Task: estimate the GGA-PBE result for YScSb2 (space group P4/mmm, tetragonal).
Answer: formation energy referenced to the Fm-3m phases of YSb and ScSb 34.09 meV atom⁻¹